Relaxed structures from a DFT study of F at the coincidence interface of Ru(0001) with Ti(0001)

They can include metastable forms and reference structures, such as a clean host or a free molecule. Learned potentials proposed many of the starting structures, and made any amorphous part.

A slab (FRu96Ti52, net moment 14.4 μB), relaxed in r2SCAN with the first 29 atoms held:
149
Lattice="10.8168 0 0 -5.4084 9.3676 0 0 0 32.56" pbc="T T F"
Ti 4.628 0.299 13.322
Ti 7.493 0.902 13.322
Ti -0.381 1.521 13.312
Ti 2.62 2.539 13.312
Ti 5.489 3.175 13.334
Ti 8.312 3.745 13.309
Ti 0.238 4.629 13.312
Ti 3.227 5.357 13.309
Ti 6.235 6.019 13.253
Ti -1.747 6.795 13.334
Ti 1.174 7.487 13.322
Ti 4.145 8.086 13.334
Ti -3.652 8.955 13.309
Ru 4.827 2.066 15.428
Ru 7.557 2.175 15.438
Ru 6.242 4.485 15.444
Ru -3.258 6.792 15.444
Ru -0.456 6.776 15.428
Ru 2.244 6.795 15.438
Ru 4.903 6.78 15.444
Ru -1.915 9.086 15.438
Ru 3.516 9.214 15.428
Ru 2.104 2.04 15.521
Ru -0.555 2.217 15.521
Ru 0.929 4.432 15.521
Ru 3.573 4.399 15.46
Ru -1.849 4.524 15.46
Ru -4.655 9.133 15.46
Ru 0.826 9.141 15.472
Ti -0.004 0.019 6.499
Ti 2.913 0.749 6.516
Ti 5.827 1.452 6.516
Ti 8.741 2.165 6.515
Ti 0.827 2.896 6.512
Ti 3.735 3.616 6.499
Ti 6.655 4.337 6.499
Ti -1.249 5.055 6.499
Ti 1.645 5.777 6.516
Ti 4.57 6.497 6.498
Ti -3.334 7.223 6.499
Ti -0.422 7.948 6.515
Ti 2.486 8.656 6.516
Ti 4.569 0.256 8.682
Ti 7.487 0.977 8.682
Ti -0.405 1.692 8.683
Ti 2.487 2.432 8.683
Ti 5.397 3.142 8.662
Ti 8.315 3.854 8.663
Ti 0.401 4.566 8.683
Ti 3.322 5.302 8.663
Ti 6.236 6.019 8.66
Ti -1.669 6.731 8.661
Ti 1.242 7.458 8.682
Ti 4.163 8.183 8.662
Ti -3.745 8.902 8.663
Ti 2.898 0.755 11.046
Ti 8.753 2.173 11.046
Ti 3.791 3.635 11.024
Ti 6.68 4.322 11.013
Ti -1.295 5.094 11.024
Ti 1.645 5.76 11.046
Ti 4.543 6.482 11.013
Ti -3.334 7.252 11.013
Ti 5.392 9.327 11.024
Ti 5.829 1.467 11.055
Ti 0.827 2.896 11.071
Ti -0.438 7.942 11.055
Ti 2.497 8.646 11.056
Ru 2.172 0.527 17.631
Ru 4.871 0.539 17.598
Ru 7.577 0.571 17.598
Ru 10.276 0.571 17.626
Ru 0.826 2.896 17.648
Ru 3.521 2.877 17.625
Ru 6.21 2.893 17.597
Ru 8.915 2.913 17.631
Ru -0.504 5.242 17.625
Ru 2.204 5.25 17.631
Ru 4.881 5.237 17.609
Ru 7.587 5.241 17.609
Ru -1.864 7.561 17.597
Ru 0.844 7.58 17.597
Ru 3.539 7.603 17.601
Ru 6.231 7.582 17.61
Ru -0.54 2.119 19.728
Ru 2.18 2.104 19.728
Ru 4.883 2.107 19.711
Ru 7.576 2.12 19.714
Ru -1.879 4.468 19.713
Ru 0.835 4.467 19.727
Ru 3.539 4.453 19.72
Ru 6.234 4.459 19.715
Ru -3.232 6.8 19.716
Ru -0.518 6.804 19.71
Ru 2.187 6.806 19.715
Ru 4.881 6.8 19.717
Ru -4.593 9.136 19.721
Ru -1.878 9.129 19.715
Ru 0.825 9.141 19.713
Ru 3.521 9.146 19.711
Ru 2.175 0.553 21.868
Ru 4.879 0.553 21.861
Ru 7.583 0.561 21.866
Ru 10.287 0.56 21.873
Ru 0.824 2.897 21.86
Ru 3.527 2.896 21.868
Ru 6.23 2.9 21.865
Ru 8.934 2.898 21.872
Ru -0.526 5.24 21.871
Ru 2.175 5.239 21.873
Ru 4.884 5.24 21.873
Ru 7.582 5.239 21.872
Ru -1.88 7.577 21.866
Ru 0.824 7.579 21.866
Ru 3.531 7.583 21.871
Ru 6.235 7.578 21.874
Ru -0.535 2.112 24.022
Ru 2.176 2.115 24.012
Ru 4.881 2.115 24.008
Ru 7.589 2.113 24.02
Ru -1.879 4.46 23.982
Ru 0.825 4.465 24.023
Ru 3.528 4.458 24.014
Ru 6.231 4.465 24.024
Ru -3.239 6.798 24.024
Ru -0.521 6.799 24.019
Ru 2.177 6.802 24.009
Ru 4.878 6.801 24.014
Ru -4.587 9.142 24.014
Ru -1.88 9.141 24.009
Ru 0.824 9.142 24.01
Ru 3.526 9.14 24.008
Ru 0.857 2.878 26.045
Ru 6.202 2.877 26.047
Ru -1.881 7.621 26.048
Ru 7.579 0.544 26.055
Ru 10.292 0.543 26.056
Ru 2.173 0.554 26.053
Ru 4.886 0.554 26.053
Ru 3.529 2.899 26.054
Ru 8.936 2.909 26.065
Ru -0.535 5.236 26.066
Ru 2.189 5.241 26.056
Ru 4.869 5.242 26.057
Ru 7.596 5.234 26.065
Ru 0.83 7.593 26.055
Ru 3.525 7.58 26.063
Ru 6.221 7.591 26.057
F -1.866 4.461 27.695

A slab (FRu96Ti52, net moment 14.4 μB), relaxed in r2SCAN with the first 29 atoms held:
149
Lattice="10.8168 0 0 -5.4084 9.3676 0 0 0 32.56" pbc="T T F"
Ti 4.628 0.299 13.322
Ti 7.493 0.902 13.322
Ti -0.381 1.521 13.312
Ti 2.62 2.539 13.312
Ti 5.489 3.175 13.334
Ti 8.312 3.745 13.309
Ti 0.238 4.629 13.312
Ti 3.227 5.357 13.309
Ti 6.235 6.019 13.253
Ti -1.747 6.795 13.334
Ti 1.174 7.487 13.322
Ti 4.145 8.086 13.334
Ti -3.652 8.955 13.309
Ru 4.827 2.066 15.428
Ru 7.557 2.175 15.438
Ru 6.242 4.485 15.444
Ru -3.258 6.792 15.444
Ru -0.456 6.776 15.428
Ru 2.244 6.795 15.438
Ru 4.903 6.78 15.444
Ru -1.915 9.086 15.438
Ru 3.516 9.214 15.428
Ru 2.104 2.04 15.521
Ru -0.555 2.217 15.521
Ru 0.929 4.432 15.521
Ru 3.573 4.399 15.46
Ru -1.849 4.524 15.46
Ru -4.655 9.133 15.46
Ru 0.826 9.141 15.472
Ti -0.004 0.018 6.499
Ti 2.913 0.748 6.516
Ti 5.827 1.452 6.516
Ti 8.741 2.165 6.516
Ti 0.827 2.896 6.512
Ti 3.735 3.615 6.499
Ti 6.655 4.337 6.499
Ti -1.249 5.054 6.499
Ti 1.645 5.777 6.517
Ti 4.57 6.497 6.499
Ti -3.334 7.223 6.499
Ti -0.422 7.948 6.516
Ti 2.486 8.656 6.516
Ti 4.569 0.256 8.682
Ti 7.487 0.977 8.682
Ti -0.406 1.692 8.683
Ti 2.487 2.431 8.684
Ti 5.396 3.142 8.662
Ti 8.314 3.854 8.663
Ti 0.4 4.566 8.683
Ti 3.322 5.302 8.663
Ti 6.236 6.019 8.66
Ti -1.669 6.731 8.662
Ti 1.243 7.457 8.682
Ti 4.164 8.184 8.662
Ti -3.745 8.902 8.663
Ti 2.898 0.755 11.046
Ti 8.754 2.173 11.046
Ti 3.791 3.635 11.024
Ti 6.679 4.322 11.013
Ti -1.295 5.094 11.024
Ti 1.645 5.761 11.046
Ti 4.543 6.482 11.013
Ti -3.335 7.252 11.013
Ti 5.392 9.327 11.025
Ti 5.828 1.467 11.055
Ti 0.827 2.896 11.071
Ti -0.438 7.942 11.055
Ti 2.497 8.646 11.056
Ru 2.173 0.527 17.631
Ru 4.87 0.539 17.596
Ru 7.576 0.572 17.598
Ru 10.275 0.573 17.623
Ru 3.521 2.877 17.625
Ru 6.209 2.894 17.599
Ru 8.915 2.915 17.631
Ru -0.505 5.242 17.625
Ru 2.203 5.249 17.63
Ru 4.882 5.236 17.609
Ru 7.587 5.24 17.608
Ru -1.865 7.561 17.599
Ru 0.844 7.58 17.597
Ru 3.538 7.602 17.6
Ru 6.231 7.581 17.61
Ru 0.825 2.897 17.65
Ru -0.539 2.12 19.726
Ru 2.18 2.104 19.726
Ru 4.882 2.107 19.71
Ru 7.573 2.121 19.712
Ru -1.88 4.468 19.721
Ru 0.835 4.466 19.729
Ru 3.538 4.452 19.719
Ru 6.234 4.457 19.715
Ru -3.231 6.8 19.717
Ru -0.52 6.805 19.713
Ru 2.186 6.807 19.715
Ru 4.88 6.799 19.714
Ru -4.593 9.136 19.717
Ru -1.878 9.129 19.715
Ru 0.825 9.141 19.713
Ru 3.521 9.145 19.708
Ru 2.17 0.551 21.873
Ru 4.879 0.553 21.86
Ru 7.585 0.556 21.865
Ru 10.288 0.556 21.867
Ru 0.82 2.895 21.867
Ru 3.527 2.897 21.869
Ru 6.229 2.899 21.869
Ru 8.937 2.897 21.874
Ru -0.528 5.238 21.869
Ru 2.179 5.24 21.867
Ru 4.88 5.24 21.869
Ru 7.582 5.239 21.867
Ru -1.882 7.579 21.87
Ru 0.827 7.582 21.862
Ru 3.531 7.587 21.873
Ru 6.232 7.585 21.874
Ru -0.53 2.11 24.017
Ru 2.177 2.116 24.009
Ru 4.88 2.115 24.009
Ru 7.581 2.117 24.007
Ru -1.882 4.459 24.018
Ru 0.826 4.458 24.017
Ru 3.529 4.456 24.014
Ru 6.231 4.458 24.014
Ru -3.236 6.799 24.018
Ru -0.528 6.801 24.002
Ru 2.178 6.799 24.014
Ru 4.879 6.798 24.011
Ru -4.592 9.144 24.018
Ru -1.881 9.144 24.015
Ru 0.823 9.144 24.014
Ru 3.53 9.144 24.013
Ru 2.207 0.543 26.049
Ru 7.551 0.539 26.049
Ru 0.828 2.932 26.047
Ru 8.933 2.933 26.049
Ru 4.882 0.558 26.057
Ru 10.287 0.556 26.076
Ru 3.532 2.899 26.059
Ru 6.23 2.898 26.06
Ru -0.528 5.238 26.052
Ru 2.179 5.237 26.057
Ru 4.881 5.233 26.06
Ru 7.582 5.239 26.058
Ru -1.882 7.585 26.052
Ru 0.825 7.584 26.05
Ru 3.499 7.559 26.05
Ru 6.256 7.56 26.05
F 10.288 0.586 28.013
